Calculated properties

silicon, C(i)–In(Si), charge 0, spin 1/2, about Cs symmetry, nucleus: In with 5 Si at 2.54 to 3.02 Å, part of the defect, 3.92 Å from the atom with the most spin by r2SCAN on HSE06 geometries (remark: sensitive to the k-mesh) => site spin magnetisation (Voronoi-cell integration) 0.000 electrons
reaction HMe-amd* → Me-amd* + H* on Rh(111), HMe-amd: N,N'-dimethylacetamidine, Me-amd: N,N'-dimethylacetamidinate by rev-vdW-DF2 => N-H bond length in the transition state (breaking bond) 1.48 Å, modulus of the imaginary harmonic frequency of the transition structure on a rigid slab 872 cm⁻¹, net Bader charge of the adsorbate at the transition state -0.08 e, ZPE correction to the forward barrier -0.21 eV
slab model of the orthorhombic Pca21 ZrO2 (101) surface (free-standing, 8 cation layers), polar axis along c, 4 H2O adsorbed on each surface per 37 Å² cell by r2SCAN on r2SCAN+rVV10 geometries (remark: not checked against measurements; includes the effect of the field from its faces' net charge; it may have no barrier to the lower form; only metastable) => surface excess energy per unit area relative to the parent crystal and gaseous H2O at 0 K, averaged over both sides -0.342 J/m^2, total energy referenced to the bulk monoclinic (P21/c) crystal and isolated H2O molecules at T = 0 K -49.0 meV per cation
cubic niobium metal (Im-3m), free-standing (100) slab, 1.83 nm thick,, number of atomic layers N = 11 by PBEsol on rescaled r2SCAN geometries (remark: not checked against measurements) => energy per atom relative to the bulk crystal at 0 K 0.314 eV per atom, excess energy per unit nominal surface area at 0 K 2.57 J/m^2
gas-phase ion-pair formation e⁻ + SiCl(NMe2)2 → Si(NMe2)2⁺ + Cl⁻ + e⁻ by r2SCAN-D4//ωB97X-D3(BJ) (remark: not checked against measurements) => minimum energy thermochemically required for the reaction at 0 K 6.83 eV
beta-silicon nitride, point defect C(Si), charge +1, Cs symmetry, local vibrational mode: the highest of 2, mainly a stretch of N-C by r2SCAN meta-GGA => harmonic vibrational frequency 1273 cm⁻¹, ω_harm (¹²C → ¹³C at the defect's C) 1243 cm⁻¹, harmonic LVM frequency for ¹⁵N instead of ¹⁴N at one nitrogen located 1.38 Å from the defect carbon 1264 cm⁻¹
amorphous gallium-zinc oxide (1:5 Ga:Zn), O atom (bonded to 4 Zn; 3.94 Å from the defect) at an O vacancy (charge 0; the missing O was bonded to 4 Zn; nearest metals Zn at 1.5 Å, Zn at 1.7 Å, Zn at 2.0 Å, Zn at 2.1 Å and Zn at 2.8 Å) by HSE06 on r2SCAN geometries (remark: such values missed their lab check; a learned potential made the glass) => ¹⁷O quadrupolar coupling constant C_Q -1.99 MHz
gallium(III) nitride, point defect Pt(Ga) by r2SCAN meta-GGA => shortest Pt–N bond length, q = +3 1.94 Å, off-centre displacement of the Pt atom at charge +3 0.07 Å, shortest Pt–N bond length, q = +2 1.99 Å, off-centre displacement of the Pt atom at charge +2 0.07 Å, shortest Pt–N bond length, q = +1 2.04 Å, off-centre displacement of the Pt atom at charge +1 0.02 Å
α-quartz silicon dioxide (P3221), point defect Ag(i), charge +2, spin 1/2, about C2 symmetry, nucleus: Si with 4 O at 1.59 to 1.66 Å, 3.36 Å from the atom with the most spin, mean of 2 alike by DD-PBE0 on HSE06 geometries (remark: the isotropic part lacks core polarization) => ²⁹Si isotropic hf coupling (Axx + Ayy + Azz)/3 2.19 MHz, anisotropic HF interaction constant b for ²⁹Si (defined by A∥ = a + 2b) -0.28 MHz
chlorine-terminated silicon (100) (2×1, one chlorine per dimer atom) compared to amorphous SiO2 with 4.1 OH groups per square nanometer, initial uptake of PCl3 with no inhibitor, partial pressure of the precursor: 10 Pa by transition-state theory on r2SCAN+rVV10 (no better than guessing on published processes) (remark: this method missed its lab check on sticking probabilities; first steps on ideal surfaces, not a film's selectivity; one patch of a glass that a learned potential made; the limits are for a further step that takes 1 s or no time; the slab has a lower form; this approach missed its lab check on selectivity) => decadic logarithm of the rate of uptake on Cl-terminated Si normalised to that on SiO2 (lower bound, 400 °C) -15.9, decadic logarithm of the rate of uptake on Cl-terminated Si normalised to that on SiO2 (lower bound, 500 °C) -15.6, decadic logarithm of the rate of uptake on Cl-terminated Si normalised to that on SiO2 (lower bound, 600 °C) -15.4, log₁₀ of the Cl-terminated Si to SiO2 uptake-rate ratio at 400 °C (upper limit) -8.6, log₁₀ of the Cl-terminated Si to SiO2 uptake-rate ratio at 500 °C (upper limit) -7.5, log₁₀ of the Cl-terminated Si to SiO2 uptake-rate ratio at 600 °C (upper limit) -6.6
gaseous YEtCl2, name: dichloro(ethyl)yttrium by PBE0-D3(BJ)//ωB97X-D3(BJ) (remark: not checked against measurements) => IE_v 8.86 eV, AIE 7.95 eV, vertical electron affinity 0.76 eV, AEA (anion rearranges) 1.06 eV, vertical detachment energy of the isomerized anion 1.39 eV
cleavage of the Cr(OH)–O bond in gas-phase CrO(OH) by PBE0-D3(BJ)//ωB97X-D3(BJ) (remark: not checked against measurements) => BDE at 0 K 5.04 eV